TiO2 (P42/nmc), on the lattice of HfO2 by GGA-PBEsol => frequency of the lowest Γ-point optical mode (negative values denote imaginary frequencies) -124.0 cm⁻¹, direction-averaged optical dielectric constant 8.716, isotropically averaged refractive index n(λ → ∞) 2.952, refractive index difference ne − no -0.582 [expt.: unstrained TiO2 (anatase, I41/amd): refractive index = 2.52 (mean index); unstrained TiO2 (phase not stated): size of the birefringence = 0.287 (single crystal); unstrained TiO2 (rutile, P42/mnm): electronic permittivity = 7.37 (weighted mean over directions)]
Mg2Cd2S3Se (Cmmm), -2% biaxial strain in the (010) plane by GGA-PBE => frequency of the lowest Γ-point optical mode (negative values denote imaginary frequencies) 59.92 cm⁻¹
Ag2BrI (R3m) by PET-OMat-S (machine-learned potential) => frequency of the lowest Γ-point optical mode (negative values denote imaginary frequencies) 18.69 cm⁻¹
CuO (P42/mmc), +2% uniaxial strain along [110], other dimensions held by PET-MAD-S 1.6 (machine-learned potential) => frequency of the lowest Γ-point optical mode (negative values denote imaginary frequencies) 171.7 cm⁻¹
wurtzite CdSe (P6_3mc), +1.5% uniaxial strain along [0001] by GGA-PBEsol => frequency of the lowest Γ-point optical mode (negative values denote imaginary frequencies) 33.98 cm⁻¹
ordered InP0.5Sb0.5 (P-4m2), on the lattice of In2AsSb by DFT-LDA => frequency of the lowest Γ-point optical mode (negative values denote imaginary frequencies) 38.50 cm⁻¹
Mg1 S2 Sr1 (R-3m) by MACE-MPA-0 (machine-learned potential) => frequency of the lowest Γ-point optical mode (negative values denote imaginary frequencies) 122.3 cm⁻¹
Ag1 Se2 Y1 (P3m1) by GGA-PBE => frequency of the lowest Γ-point optical mode (negative values denote imaginary frequencies) 50.64 cm⁻¹